Calculated properties

Within CCSD(T)//PBE0-D3(BJ), the gas-phase reaction GeF4 + NH3 → GeF3(NH2) + HF (remark: not checked against measurements) is found to have a reaction enthalpy at 298 K of 15.2 kJ/mol.
AlMe3 adsorbed on β-Si3N4(0001) with 6.0 OH and 6.0 NH per nm² (coverage 0.67 per nm², intact) was studied in r2SCAN+rVV10 (remark: the surface is metastable, as it has a lower form), where its deformation energy of the surface equals 0.32 eV, its deformation energy of the adsorbate equals 0.25 eV, its interaction energy of the deformed adsorbate and surface equals -1.75 eV and its nonlocal dispersion term of the adsorption energy equals -0.33 eV.
Within r2SCAN, 3C-SiC (space group F-43m) doped with 3.0×10²¹ cm⁻³ P occupying 6.25% of the Si sites (neutral dopants on a regular lattice, r2SCAN cell of the dopant-free crystal, SOC off) (remark: the same calculation in HSE06 missed its lab check) is found to have a calculated change in the band gap on doping (between the host-like band edges) of -0.005 eV.
perovskite (CaTiO3)_8 containing 1 Ti-site Mg and 2 Ca-site La (stress-free P1 cell, most stable ordering found, pseudocubic frame with a ≤ b ≤ c) was studied in LDA (remark: not checked against measurements; the perovskite cell's tilts and polarity may come from its cation order; functionals disagree on how polar it is; the cell is polar, so this may be a frozen ferroelectric's response; includes local shifts around the defects), where its ionic polarization from formal charges equals 4.2 μC/cm².
Within r2SCAN+rVV10, one He atom in TiO2 (amorphous) (remark: not checked against measurements; a learned potential made the glass) is found to have a solution energy at the lowest site (from the free gas, negative if bound, median over 5 cells) of 0.12 eV and a solution energy at the lowest site with zero-point energy (from the free gas, negative if bound, median over 5 cells) of 0.17 eV.
The reaction Ru(dmbd)(CO)3 → Ru(dmbd)(CO)3* (between the inhibitors; Ru(dmbd)(CO)3 = tricarbonyl(2,3-dimethylbutadiene)ruthenium) at a full inhibitor layer of butanal (bound by butanal → C4H7O* + ½ H2; 3.8 per nm²), less one molecule per cell, on bare Ru(0001) (1.57 nm² cell, gas at 10 Pa) was studied in transition-state theory on optB88-vdW//r2SCAN+rVV10 (remark: not checked against measurements; from a constrained structure, not a true saddle; the inhibitors move aside, over an unknown barrier; the top may be a constrained point on the way into the layer; with estimated vibrations), where its log10 of the rate constant of the reaction from the adsorbed state in s⁻¹ (250 °C) equals 2.8.
Within LAK, SrAg4Sb2 in R-3m (r2SCAN structure) is found to have a ballistic conductance per area (across the (0001) plane) of 0.0831 ×10¹⁵ S/m², a ballistic conductance per area (across the (10-10) plane) of 0.105 ×10¹⁵ S/m², a ballistic conductance per area (across the (11-20) plane) of 0.105 ×10¹⁵ S/m² and a ballistic conductance per area (across the (10-11) plane) of 0.106 ×10¹⁵ S/m².
Within HSE06 (relaxed in HSE06), an O vacancy holding two H in amorphous InGaZnO4 of low density (5.24 g/cm³) (mean over sites, Fermi level at the conduction band minimum, against ½O2 and ½H2) (remark: a learned potential made the glass; not checked against measurements) is found to have a formation energy (charge +2) of 3.17 eV and a formation energy (charge 0) of 3.79 eV.